Calculated properties

Task: estimate the r²SCAN+rVV10 result for an isolated slab with 10 metal-atom layers built from bulk P21/c Hf0.5Zr0.5O2 in the (011) orientation (bare, with alternating planes of hafnium and zirconium) (remark: not checked against measurements).
Answer: average Bader charge per cation in cation layer 1 from each surface, both sides averaged 2.59 e, average Bader charge per cation in cation layer 2 from each surface, both sides averaged 2.65 e, average Bader charge per cation in cation layer 3 from each surface, both sides averaged 2.66 e, average Bader charge per cation in cation layer 4 from each surface, both sides averaged 2.66 e and average Bader charge per cation in cation layer 5 from each surface, both sides averaged 2.66 e

Q: What does r²SCAN+rVV10 give for an antipolar Pbca HfO2 (211) slab in vacuum (2 cation layers) (orientation given in the axes of a 10.0 × 5.2 × 5.0 Å cell, both faces clean) (remark: not checked against measurements)?
A: The average Bader charge per cation in cation layer 1 from each surface, both sides averaged is 2.63 e.

Task: estimate the r²SCAN+rVV10 result for an isolated slab with 8 metal-atom layers built from bulk P21/c ZrO2 in the (-101) orientation (surface loading of 3 HF for every 35 Å² of each face) (remark: not checked against measurements).
Answer: average Bader charge per cation in cation layer 1 from each surface, both sides averaged 2.74 e, average Bader charge per cation in cation layer 2 from each surface, both sides averaged 2.67 e, average Bader charge per cation in cation layer 3 from each surface, both sides averaged 2.67 e and average Bader charge per cation in cation layer 4 from each surface, both sides averaged 2.67 e

Q: What does r²SCAN+rVV10 give for a free-standing (10-10) film of 12 cation layers cut from α (corundum, R-3c) Al2O3 (indexed on a 4.8 × 4.8 × 13.0 Å cell, at +2% biaxial strain, bare) (remark: not checked against measurements)?
A: The average Bader charge per cation in cation layer 1 from each surface, both sides averaged is 2.47 e, the average Bader charge per cation in cation layer 2 from each surface, both sides averaged is 2.52 e, the average Bader charge per cation in cation layer 3 from each surface, both sides averaged is 2.52 e, the average Bader charge per cation in cation layer 4 from each surface, both sides averaged is 2.52 e, the average Bader charge per cation in cation layer 5 from each surface, both sides averaged is 2.52 e and the average Bader charge per cation in cation layer 6 from each surface, both sides averaged is 2.52 e.

Q: What does r²SCAN+rVV10 give for a free-standing (-201) film of 6 cation layers cut from β (C2/m) Ga2O3 (indexed on a 12.2 × 3.0 × 5.8 Å cell, 2×1 cell, with 1 × (3 O replaced by 2 N) on each face per 45 Å² cell) (remark: not checked against measurements)?
A: The average Bader charge per cation in cation layer 1 from each surface, both sides averaged is 1.86 e, the average Bader charge per cation in cation layer 2 from each surface, both sides averaged is 1.84 e and the average Bader charge per cation in cation layer 3 from each surface, both sides averaged is 1.93 e.

Q: What does r²SCAN+rVV10 give for a free-standing rutile (P42/mnm) TiO2(101) slab with 3 cation layers (without adsorbed species) (remark: not checked against measurements)?
A: The average Bader charge per cation in cation layer 1 from each surface, both sides averaged is 2.29 e and the average Bader charge per cation in cation layer 2 from each surface, both sides averaged is 2.36 e.

Task: estimate the r²SCAN+rVV10 result for a (11-20)-cut slab of B4 (wurtzite, P63mc) ZnO with 8 cationic layers and vacuum on both sides (without adsorbed species) (remark: not checked against measurements).
Answer: average Bader charge per cation in cation layer 1 from each surface, both sides averaged 1.22 e, average Bader charge per cation in cation layer 2 from each surface, both sides averaged 1.26 e, average Bader charge per cation in cation layer 3 from each surface, both sides averaged 1.26 e and average Bader charge per cation in cation layer 4 from each surface, both sides averaged 1.27 e

Task: estimate the r²SCAN+rVV10 result for a (0001)-cut slab of B4 (wurtzite, P63mc) AlN with 4 cationic layers and vacuum on both sides (2×2 cell, with 1 × (N³⁻ added on the positive face and N³⁻ taken off on the negative face) per 33 Å² cell) (remark: not checked against measurements).
Answer: average cation Bader charge in cation layer 1 (counted from the positive polar surface) 2.37 e, average cation Bader charge in cation layer 2 (counted from the positive polar surface) 2.41 e, average cation Bader charge in cation layer 3 (counted from the positive polar surface) 2.42 e and average cation Bader charge in cation layer 4 (counted from the positive polar surface) 2.29 e

Q: What does r²SCAN+rVV10 give for a (0001)-cut slab of B4 (wurtzite, P63mc) GaN with 5 cationic layers and vacuum on both sides (without adsorbed species) (remark: not checked against measurements; it may have no barrier to the lower form; only metastable)?
A: The average cation Bader charge in cation layer 1 (counted from the positive polar surface) is 1.30 e, the average cation Bader charge in cation layer 2 (counted from the positive polar surface) is 1.61 e, the average cation Bader charge in cation layer 3 (counted from the positive polar surface) is 1.63 e, the average cation Bader charge in cation layer 4 (counted from the positive polar surface) is 1.64 e and the average cation Bader charge in cation layer 5 (counted from the positive polar surface) is 1.66 e.

Task: estimate the r²SCAN+rVV10 result for a free-standing rutile (P42/mnm) SnO2(100) slab with 6 cation layers (2×1 cell, with 1 × (O replaced by 2 F) on each face per 30 Å² cell) (remark: not checked against measurements).
Answer: average Bader charge per cation in cation layer 1 from each surface, both sides averaged 2.57 e, average Bader charge per cation in cation layer 2 from each surface, both sides averaged 2.60 e and average Bader charge per cation in cation layer 3 from each surface, both sides averaged 2.60 e